Simulation summary

(SnO2)0.837(In2O3)0.134(Ga2O3)0.029 glass | r²SCAN+rVV10 (remark: a learned potential made the glass; this method failed its lab check; its conductivities tend to be low) | harmonic Allen-Feldman heat conductivity at 300 K: 0.786 W m-1 K-1 | thermal diffusivity at 300 K: 0.321 mm²/s
non-crystalline Fe66B29C5 | r2SCAN (remark: a learned potential made the glass) | vibrational specific heat (harmonic, T = 500 K): 0.565 J g⁻¹ K⁻¹ | vibrational specific heat (harmonic, T = 600 K): 0.579 J g⁻¹ K⁻¹
amorphous As8Se87S5 | r²SCAN+rVV10 (remark: a learned potential made the glass; its conductivities tend to be high) | Cahill–Pohl κ_min at 300 K: 0.23 W m-1 K-1 | κ_min (Cahill-Pohl, high-T limit): 0.23 W m-1 K-1 | longitudinal acoustic (LA) sound velocity vLA: 1.96 km/s | vT: 1.03 km/s
Si0.44Al0.33Ca0.23O0.642N0.642 glass | r²SCAN+rVV10 (remark: a learned potential made the glass; this method failed its lab check; its conductivities tend to be low) | AF thermal conductivity at 100 K: 0.463 W m-1 K-1 | AF thermal conductivity at 150 K: 0.700 W m-1 K-1 | AF thermal conductivity at 200 K: 0.871 W m-1 K-1 | AF thermal conductivity at 250 K: 0.995 W m-1 K-1 | AF thermal conductivity at 400 K: 1.20 W m-1 K-1 | AF thermal conductivity at 500 K: 1.27 W m-1 K-1
66.3SiO2·28.4GeO2·5.3Na2O glass | r²SCAN+rVV10 (remark: a learned potential made the glass; this method failed its lab check; its conductivities tend to be low) | AF thermal conductivity at 600 K: 0.847 W m-1 K-1
Zr50Ta10Si5N35 glass | r2SCAN (remark: a learned potential made the glass) | vibrational specific heat (harmonic, T = 100 K): 0.154 J g⁻¹ K⁻¹ | vibrational specific heat (harmonic, T = 150 K): 0.215 J g⁻¹ K⁻¹ | vibrational specific heat (harmonic, T = 200 K): 0.255 J g⁻¹ K⁻¹ | vibrational specific heat (harmonic, T = 250 K): 0.282 J g⁻¹ K⁻¹ | vibrational specific heat (harmonic, T = 300 K): 0.300 J g⁻¹ K⁻¹ | vibrational specific heat (harmonic, T = 400 K): 0.322 J g⁻¹ K⁻¹
La0.54Hf0.46O1.368N0.241 glass | r²SCAN+rVV10 (remark: a learned potential made the glass) | material density: 7.68 g cm⁻³
78HfO2·22La2O3 glass | r²SCAN+rVV10 (remark: a learned potential made the glass) | vibrational specific heat (harmonic, T = 100 K): 0.132 J g⁻¹ K⁻¹ | vibrational specific heat (harmonic, T = 150 K): 0.190 J g⁻¹ K⁻¹ | vibrational specific heat (harmonic, T = 200 K): 0.234 J g⁻¹ K⁻¹ | vibrational specific heat (harmonic, T = 250 K): 0.265 J g⁻¹ K⁻¹ | vibrational specific heat (harmonic, T = 300 K): 0.288 J g⁻¹ K⁻¹ | vibrational specific heat (harmonic, T = 400 K): 0.316 J g⁻¹ K⁻¹
amorphous In8Ga5Te87 | r²SCAN+rVV10 (remark: a learned potential made the glass) | vibrational specific heat (harmonic, T = 500 K): 0.200 J g⁻¹ K⁻¹ | vibrational specific heat (harmonic, T = 600 K): 0.200 J g⁻¹ K⁻¹
amorphous In84Sn16 oxide | r²SCAN+rVV10 (remark: a learned potential made the glass) | vibrational specific heat (harmonic, T = 100 K): 0.163 J g⁻¹ K⁻¹ | vibrational specific heat (harmonic, T = 150 K): 0.237 J g⁻¹ K⁻¹ | vibrational specific heat (harmonic, T = 200 K): 0.293 J g⁻¹ K⁻¹ | vibrational specific heat (harmonic, T = 250 K): 0.333 J g⁻¹ K⁻¹ | vibrational specific heat (harmonic, T = 300 K): 0.362 J g⁻¹ K⁻¹ | vibrational specific heat (harmonic, T = 400 K): 0.397 J g⁻¹ K⁻¹
amorphous Co86B14 | r2SCAN (remark: a learned potential made the glass) | vibrational specific heat (harmonic, T = 100 K): 0.230 J g⁻¹ K⁻¹ | vibrational specific heat (harmonic, T = 150 K): 0.319 J g⁻¹ K⁻¹ | vibrational specific heat (harmonic, T = 200 K): 0.370 J g⁻¹ K⁻¹ | vibrational specific heat (harmonic, T = 250 K): 0.401 J g⁻¹ K⁻¹ | vibrational specific heat (harmonic, T = 300 K): 0.420 J g⁻¹ K⁻¹ | vibrational specific heat (harmonic, T = 400 K): 0.443 J g⁻¹ K⁻¹
amorphous Zn64Ga31In5 oxide | r²SCAN with HSE06's shift (remark: a learned potential made the glass) | refractive index at 633 nm: 2.005
(HfO2)0.72(TiO2)0.28 glass | r²SCAN+rVV10 (remark: a learned potential made the glass) | material density: 8.090 g cm⁻³ | E-modulus: 145.098 GPa | average cation coordination number: 6.295 | average bond length d_avg: 2.069 Å | formation energy per atom (E_form): -3.605 eV/atom
amorphous Hf61Ti19Si12Ta8 oxide | r2SCAN (remark: a learned potential made the glass) | ε(0): 15.921
Ge27As6Te27Se40 glass | r²SCAN with HSE06's shift (remark: a learned potential made the glass) | refractive index at 1550 nm: 3.211
(SiO2)0.958(La2O3)0.042 glass | HSE06 (remark: a learned potential made the glass) | computed E_gap (incl. tail states): 6.140 eV
67.5ZrO2·22.5Ta2O5·9.9Al2O3 glass | r²SCAN+rVV10 (remark: a learned potential made the glass; this method failed its lab check; its conductivities tend to be low) | harmonic Allen-Feldman heat conductivity at 300 K: 0.864 W m-1 K-1 | thermal diffusivity at 300 K: 0.363 mm²/s
amorphous Al57Si25Y18 oxide | a learned potential | mass density ρm: 3.223 g cm⁻³ | number density: 79.108 atoms/nm³ | average cation coordination number: 4.671
amorphous Si71P29 oxide | r2SCAN (remark: a learned potential made the glass) | ε(0): 4.251
55Ta2O5·26.4HfO2·18.6ZrO2 glass | r2SCAN (remark: a learned potential made the glass) | ε(0): 19.091
La20Al20O60 glass (at.%) | r²SCAN+rVV10 (remark: a learned potential made the glass) | Cahill–Pohl κ_min at 300 K: 0.91 W m-1 K-1 | κ_min (Cahill-Pohl, high-T limit): 1.0 W m-1 K-1 | longitudinal acoustic (LA) sound velocity vLA: 5.27 km/s | vT: 2.74 km/s
(In2O3)0.51(Ga2O3)0.32(Al2O3)0.17 glass | r²SCAN+rVV10 (remark: a learned potential made the glass) | optical dielectric constant: 3.87 | static permittivity εs: 14.2
(In2O3)0.724(ZnO)0.276 glass | r²SCAN+rVV10 (remark: a learned potential made the glass; this method failed its lab check; its conductivities tend to be low) | harmonic Allen-Feldman heat conductivity at 300 K: 0.791 W m-1 K-1 | thermal diffusivity at 300 K: 0.318 mm²/s
(In2O3)0.8(Ga2O3)0.2 glass | r²SCAN+rVV10 (remark: a learned potential made the glass) | material density: 6.62 g cm⁻³